Computed values

[DD-r2SCANH with spin-orbit coupling] CuPt-ordered GaAlAs2 (R3m): computed E_g = 1.78 eV
[HSE] KBiGeTe3 (P3m1): computed E_g = 1.41 eV
[G0W0 with spin-orbit coupling] α-AgSbS2 (C2/c): computed E_g = 2.00 eV [experiment: band gap = 1.7 eV (miargyrite)]
[r2SCANh] Sr15In16SnO40 (P1): computed E_g = 2.13 eV
[r2SCAN+rVV10] AgCTeO3F3 (R-3): computed E_g = 0.82 eV
[HSE] SrGaH5 (Pnma): computed E_g = 4.60 eV
[HSE] NaSnF5 (C2/c): computed E_g = 6.94 eV
[r²SCAN] Y2Si3O9 (P63/mcm): computed E_g = 5.20 eV
[HSE] LiCaSb (Pnma): computed E_g = 1.22 eV
[HSE] CaRh2O4 (Pnma): computed E_g = 2.78 eV
[an optimally tuned hybrid with spin-orbit coupling] scheelite-type potassium tetraoxotechnetate(VII) (I41/a): computed E_g = 6.14 eV
[HSE] β-stannous sulfide: computed E_g = 0.56 eV [experiment: SnS (orthorhombic): band gap = 1.09 eV (indirect, bulk)]
[HSE] Sc2SiTe (P63/mmc): computed E_g = 0.00 eV
[HSE] In6ReO12 (R-3): computed E_g = 1.27 eV
[DD-RSH-CAM with spin-orbit coupling] Zn2AlO2N (Cmc21): computed E_g = 4.45 eV
[HSE] MgZnGe (F-43m): computed E_g = 0.00 eV